Calculated properties

aqueous [Cu(C2H2N3)(H2O)], linear, singlet, ligand bound by 1 ring N; ligand, in any protonation state: 1,2,3-triazole
functional: ωB97M-V/SMD//B3LYP-D4 with no outer waters
Wiberg bond index between Cu and the ring N of the ligand: 0.33
Cu–OH2 Wiberg bond index: 0.19

aqueous [Cu(C2H2N3)2]⁻, linear, singlet, ligand bound by 2 ring N; ligand, in any protonation state: 1,2,4-triazole
functional: ωB97M-V/SMD//B3LYP-D4 with no outer waters
Wiberg bond index between Cu and the ring N of the ligand: 0.29